Computed values

BaLa2FeS5 in I4/mcm, tetragonal, spins antiparallel between neighbouring (101) planes | WC | magnetic moment per atom: 0.0 Bohr magnetons per atom
Mg3Zn4Te7 in Cm, monoclinic | hybrid DFT (HSE06) | Debye temperature from elastic constants: 210.3 K
Rb2NaFeBr6 in Immm, orthorhombic, parallel spins | DFT (PBEsol) | mean atomic volume: 31 Å^3/atom
Fe6Ga2N in P4/mmm, tetragonal, (001) in-plane biaxial strain of +2.4% | PBEsol+SOC | magnetic moment per atom: 1.0 Bohr magnetons per atom
SrPbZn2O2S2 in P3m1, trigonal | r2SCAN+rVV10 | average electron effective mass: 0.30 mₑ
CuAlS2 in R-3m, rhombohedral | hybrid DFT (HSE06) | average electron effective mass: 0.39 mₑ [lab value: CuAlS2 (I-42d): electron mass 0.12 m_e (single crystal, exciton reflectivity analysis)]
PtCu3Al4 in Im-3m, cubic | LAK (remark: doubtful: it includes the strain energy of another functional's geometry) | formation enthalpy: -0.4 eV atom⁻¹
PbHg2ZnTe4 in R3m, rhombohedral | GW (G₀W₀@r2SCAN) | calculated Eg: 0.7 eV
Ta4MoRuC2N4 in Cm, monoclinic, ε_biax = +1.5% in the (001) plane, all other strains zero | optPBE-vdW | density of states within about 0.4 eV of the Fermi energy: 0.451 states/eV per atom | E(ε) − E(0): 8.372 meV atom⁻¹ | avg. in-plane stress (+ = tension): 7.700 GPa
NbCrN in P4/nmm, tetragonal, under uniaxial strain of +1% in the [110] direction | DFT (r2SCAN) | ⟨ε⊥⟩: -0.186 %
Zr2MoSi2 in C2/m, monoclinic | vdW-DF3-opt1 | calculated Eg: 0.0 eV
Al2SSe2 in Cc, monoclinic | DFT (PBEsol) | mean atomic volume: 24 Å^3/atom